{"formula": "Rb4C12(CN2)", "sg": "P2/m", "xc": "r2SCAN+rVV10", "magnetic moment per atom [μ_B/atom]": 0.00}
{"formula": "BaFeSiO4", "sg": "P21", "xc": "r2SCAN+U", "magnetic moment per atom [μ_B/atom]": 0.57}